At the r2SCAN meta-GGA level, Sc3Co2NiC3 [Cccm] shows a magnetic moment of 0.00 μB/atom. According to DFT (PBE), Mn2B (dimanganese boride) [I4/mcm] has a magnetic moment of 0.00 μB/atom. At the DFT (PBE) level, TbFeH3 [Pm-3m] (remark: 4f moments left out) shows a magnetic moment of 0.00 μB/atom. According to r²SCAN+rVV10, Mn3ScO5H [P-3m1] has a magnetic moment of 0.00 μB/atom. At the r²SCAN+rVV10 level, K2BaI4 [Cc] shows a magnetic moment of 0.00 μB/atom. According to r²SCAN+U, K2CoVO4(OH) [P21] has a magnetic moment of 0.00 μB/atom. According to r2SCAN meta-GGA, K2Nb2O5F [P4/mmm] has a magnetic moment of 0.00 μB/atom. According to r2SCAN meta-GGA, Ti3Pt4Sb4 [Amm2] has a magnetic moment of 0.00 μB/atom. According to HSE06 hybrid DFT, LaB3O6 (lanthanum metaborate) [Cc] has a magnetic moment of 0.00 μB/atom. According to HSEsol, LiZnP (lithium zinc phosphide) [F-43m] has a magnetic moment of 0.00 μB/atom. According to HSE06+D3, CsBHBr3 [P21/c] has a magnetic moment of 0.00 μB/atom. At the DFT (PBE) level, Rb3Ca2H7 [I4/mmm] shows a magnetic moment of 0.00 μB/atom. At the r2SCAN meta-GGA level, RuMo2Se4 [P-1] shows a magnetic moment of 0.00 μB/atom. At the r²SCAN+U level, CrTcO4 [I41md] (remark: the magnetic order is undecided) shows a magnetic moment of 0.17 μB/atom. According to r²SCAN+U, Pb4Fe5O11 [I-4] has a magnetic moment of 0.00 μB/atom. According to r²SCAN+rVV10, Cs2TlBiSb2 [Pmn21] has a magnetic moment of 0.00 μB/atom.